Computed values

DFT (r2SCAN) gives Nb3RhIr2 in P4/mmm a Nb 4d partial density of states at the Fermi level per eV per Nb atom of 0.94, a Rh 4d partial density of states at the Fermi level per eV per Rh atom of 0.42 and an Ir 5d partial density of states at the Fermi level per eV per Ir atom of 0.41. DFT (r2SCAN) predicts that Ag3Au4Al in P4/mmm has an Ag 4d partial density of states at the Fermi level per eV per Ag atom of 0.041, an Au 5d partial density of states at the Fermi level per eV per Au atom of 0.077 and an Al 3p partial density of states at the Fermi level per eV per Al atom of 0.25. DFT (r2SCAN) predicts that GaAl in P-1 has a Ga 4s partial density of states at the Fermi level per eV per Ga atom of 0.12, a Ga 4p partial density of states at the Fermi level per eV per Ga atom of 0.24 and an Al 3p partial density of states at the Fermi level per eV per Al atom of 0.22. DFT (r2SCAN) predicts that Ba2IrGa3 in P63/mmc has a Ba 5d partial density of states at the Fermi level per eV per Ba atom of 0.53, an Ir 5d partial density of states at the Fermi level per eV per Ir atom of 0.62, a Ga 4s partial density of states at the Fermi level per eV per Ga atom of 0.060 and a Ga 4p partial density of states at the Fermi level per eV per Ga atom of 0.54. DFT (r2SCAN) gives Th2AlH4 in I4/mcm a Th 6d partial density of states at the Fermi level per eV per Th atom of 0.33, a Th 5f partial density of states at the Fermi level per eV per Th atom of 0.22, an Al 3p partial density of states at the Fermi level per eV per Al atom of 0.25 and a H 1s partial density of states at the Fermi level per eV per H atom of 0.011. r²SCAN+rVV10 gives BiNi2Te3 in C2/m a Bi 6s partial density of states at the Fermi level per eV per Bi atom of 0.015, a Bi 6p partial density of states at the Fermi level per eV per Bi atom of 0.31, a Ni 3d partial density of states at the Fermi level per eV per Ni atom of 0.32, a Te 5s partial density of states at the Fermi level per eV per Te atom of 0.018 and a Te 5p partial density of states at the Fermi level per eV per Te atom of 0.34. DFT (r2SCAN) predicts that La2Ni8RhAl in Cmmm has a La 5d partial density of states at the Fermi level per eV per La atom of 0.33, a La 4f partial density of states at the Fermi level per eV per La atom of 0.046, a Ni 3d partial density of states at the Fermi level per eV per Ni atom of 0.70, a Rh 4d partial density of states at the Fermi level per eV per Rh atom of 0.82 and an Al 3p partial density of states at the Fermi level per eV per Al atom of 0.33. DFT (r2SCAN) predicts that La2RuAu in P4/mmm has a La 5d partial density of states at the Fermi level per eV per La atom of 0.69, a La 4f partial density of states at the Fermi level per eV per La atom of 0.095, a Ru 4d partial density of states at the Fermi level per eV per Ru atom of 0.82 and an Au 5d partial density of states at the Fermi level per eV per Au atom of 0.063. DFT (r2SCAN) gives Fe6AlSi in P4/mmm a Fe 3d partial density of states at the Fermi level per eV per Fe atom of 0.42, an Al 3p partial density of states at the Fermi level per eV per Al atom of 0.29 and a Si 3p partial density of states at the Fermi level per eV per Si atom of 0.38. DFT (r2SCAN) gives NiPt3Zn in C2/m a Ni 3d partial density of states at the Fermi level per eV per Ni atom of 1.10, a Pt 5d partial density of states at the Fermi level per eV per Pt atom of 0.64 and a Zn 3d partial density of states at the Fermi level per eV per Zn atom of 0.012. DFT (r2SCAN) predicts that La2Ni9In in Cmmm has a La 5d partial density of states at the Fermi level per eV per La atom of 0.36, a La 4f partial density of states at the Fermi level per eV per La atom of 0.046, a Ni 3d partial density of states at the Fermi level per eV per Ni atom of 0.74, an In 5s partial density of states at the Fermi level per eV per In atom of 0.043 and an In 5p partial density of states at the Fermi level per eV per In atom of 0.39. DFT (r2SCAN) predicts that MgPd14In in P4/mmm has a Pd 4d partial density of states at the Fermi level per eV per Pd atom of 1.21, an In 5s partial density of states at the Fermi level per eV per In atom of 0.074 and an In 5p partial density of states at the Fermi level per eV per In atom of 0.17. DFT (r2SCAN) predicts that HfFeSb in F-43m has a Hf 5d partial density of states at the Fermi level per eV per Hf atom of 0.26, a Fe 3d partial density of states at the Fermi level per eV per Fe atom of 0.74, a Sb 5s partial density of states at the Fermi level per eV per Sb atom of 0.007 and a Sb 5p partial density of states at the Fermi level per eV per Sb atom of 0.051. DFT (r2SCAN) gives WMo3 in Pm-3n a W 5d partial density of states at the Fermi level per eV per W atom of 0.33 and a Mo 4d partial density of states at the Fermi level per eV per Mo atom of 0.43. DFT (r2SCAN) predicts that BaFe4B4 in P42/n has a Ba 5d partial density of states at the Fermi level per eV per Ba atom of 0.11, a Fe 3d partial density of states at the Fermi level per eV per Fe atom of 0.41 and a B 2p partial density of states at the Fermi level per eV per B atom of 0.077. DFT (r2SCAN) predicts that ScMgNb in P4/nmm has a Sc 3d partial density of states at the Fermi level per eV per Sc atom of 0.77 and a Nb 4d partial density of states at the Fermi level per eV per Nb atom of 0.88. DFT (r2SCAN) gives Zr3Zn2Al in Cmmm a Zr 4d partial density of states at the Fermi level per eV per Zr atom of 0.94, a Zn 3d partial density of states at the Fermi level per eV per Zn atom of 0.009 and an Al 3p partial density of states at the Fermi level per eV per Al atom of 0.13. DFT (r2SCAN) predicts that Ca2Al3Ge in Pmm2 has a Ca 3d partial density of states at the Fermi level per eV per Ca atom of 0.43, an Al 3p partial density of states at the Fermi level per eV per Al atom of 0.35, a Ge 4s partial density of states at the Fermi level per eV per Ge atom of 0.031 and a Ge 4p partial density of states at the Fermi level per eV per Ge atom of 0.17. DFT (r2SCAN) predicts that Pt2ZrSi in Cmcm has a Pt 5d partial density of states at the Fermi level per eV per Pt atom of 0.25, a Zr 4d partial density of states at the Fermi level per eV per Zr atom of 0.57 and a Si 3p partial density of states at the Fermi level per eV per Si atom of 0.26. DFT (r2SCAN) predicts that BaMgPtGe2 in I-4m2 has a Ba 5d partial density of states at the Fermi level per eV per Ba atom of 0.36, a Pt 5d partial density of states at the Fermi level per eV per Pt atom of 0.34, a Ge 4s partial density of states at the Fermi level per eV per Ge atom of 0.037 and a Ge 4p partial density of states at the Fermi level per eV per Ge atom of 0.42. DFT (r2SCAN) gives Ca2Au2AsP in P-6m2 a Ca 3d partial density of states at the Fermi level per eV per Ca atom of 0.013, an Au 5d partial density of states at the Fermi level per eV per Au atom of 0.011, an As 4s partial density of states at the Fermi level per eV per As atom of 0.004, an As 4p partial density of states at the Fermi level per eV per As atom of 0.034 and a P 3p partial density of states at the Fermi level per eV per P atom of 0.032. DFT (r2SCAN) gives Au2Ga2Bi in I4/mmm an Au 5d partial density of states at the Fermi level per eV per Au atom of 0.11, a Ga 4s partial density of states at the Fermi level per eV per Ga atom of 0.14, a Ga 4p partial density of states at the Fermi level per eV per Ga atom of 0.25, a Bi 6s partial density of states at the Fermi level per eV per Bi atom of 0.029 and a Bi 6p partial density of states at the Fermi level per eV per Bi atom of 0.60. DFT (r2SCAN) predicts that Ca2Pt3AgSn4 in P-4m2 has a Ca 3d partial density of states at the Fermi level per eV per Ca atom of 0.36, a Pt 5d partial density of states at the Fermi level per eV per Pt atom of 0.25, an Ag 4d partial density of states at the Fermi level per eV per Ag atom of 0.080, a Sn 5s partial density of states at the Fermi level per eV per Sn atom of 0.039 and a Sn 5p partial density of states at the Fermi level per eV per Sn atom of 0.47. DFT (r2SCAN) predicts that La3Pd20Si6 in Fm-3m has a La 5d partial density of states at the Fermi level per eV per La atom of 0.49, a La 4f partial density of states at the Fermi level per eV per La atom of 0.045, a Pd 4d partial density of states at the Fermi level per eV per Pd atom of 0.21 and a Si 3p partial density of states at the Fermi level per eV per Si atom of 0.45.